First-principles data

rhombohedral Al3Pt4Hf (R-3m) by r²SCAN -> reflectance (450 nm) 49 %, reflectance (550 nm) 58 %, reflectance (633 nm) 65 %, reflectance (650 nm) 65 %
orthorhombic AuNb6Ta5 (Immm) by r²SCAN -> reflectance (450 nm) 52 %, reflectance (550 nm) 60 %, reflectance (633 nm) 64 %, reflectance (650 nm) 64 %